| Formula | Symmetry | System | Functional | Lowest zone-centre optic mode frequency (negative when imaginary) [1/cm] |
|---|---|---|---|---|
| Cd2AsCl | P3m1 | - | GGA-PBEsol | 25.00 |
| SnSi2Ge3 | I-4m2 | - | LDA | 66.64 |
| La2TiRuO6 | P4/mmm | - | CHGNet 0.3.0 (machine-learned potential) | -248.5 |
| CuGaS2 | P4/mmm | - | GGA-PBEsol | 66.70 |
| rutile SnO2 | P42/mnm | -1% biaxial strain in the (001) plane | GGA-PBEsol | 93.20 |
| Pt3Zn3Al2 | R3m | - | PET-OMAD-S (machine-learned potential) | 33.71 |
| RbCdCl3 | P63mc | - | PET-OMAD-S+D3(BJ) (machine-learned potential) | 14.36 |
| CaZnO2 | P-6m2 | - | GGA-PBE | -142.1 |